DFT results

At the r2SCAN level, CoAl4 (Cmmm) shows a cell volume per atom of 14.9 Å^3/atom.

According to r2SCAN, monoclinic silver thiocyanate (C2/c) has a crystal density of 3.85 g/cm3, a signed distance to the hull of all other phases (positive above) of 268 meV/atom and a cohesion energy of 4.34 eV per atom. As measured, it has a density of 3.746 g/cm³.

According to r2SCAN, rhombohedral Pd$_6$Au$_3$In (R$\bar{3}$m) has an incompressibility of 167 GPa.

At the the study of a defect (r2SCAN+rVV10, against HSE06's band edges) level, H$_{i}$ in trigonal Al$_4$AsP$_3$ (P3m1) shows a defect formation enthalpy at mid-gap E$_F$ under the growth conditions most favourable to the defect of 1.98 eV.

According to r2SCAN, hexagonal barium tetragermanate (P$\bar{6}$c2) has a calculated bandgap of 3.74 eV.

At the r2SCAN level, hexagonal LiTi$_2$CO$_2$ (P6$_3$/mmc) shows a formation energy from the elements of -2.13 eV per atom.

At the r2SCAN level, rhombohedral calcium hafnate (R$\bar{3}$) shows a crystal density of 6.57 g/cm3, a signed distance to the hull of all other phases (positive above) of 31 meV/atom and a cohesion energy of 7.04 eV per atom.

At the r2SCAN level, the monoclinic Rh$_5$In$_4$Al(001) surface (P2/m) (remark: on the first side of (001), next to Rh) shows a H$_2$ dissociation barrier relative to the adsorbed molecule at the r2SCAN level of 0.02 eV, a r²SCAN transition state energy for dissociative chemisorption of H$_2$ of -0.31 eV and a final-state energy for H$_2$ dissociation onto adjacent sites (r2SCAN) of -0.61 eV.

According to r2SCAN+rVV10, monoclinic CaSc$_7$In$_8$Te$_{16}$ (C2/m) has a cell volume per atom of 30.2 Å^3/atom.

At the r2SCAN level, K15Al17Se32 (P1) shows a crystal density of 3.52 g/cm3, a signed distance to the hull of all other phases (positive above) of 50 meV/atom and a cohesion energy of 3.69 eV per atom.

According to r2SCAN, the cubic TiPd$_{12}$(321) surface (Im$\bar{3}$) has an E$_{surf}$ of 1.71 J/m^2.

At the HSE06 level, triclinic TlBi$_{15}$O$_8$F$_{32}$ (P1) shows a calculated E$_g$ (direct) of 4.38 eV.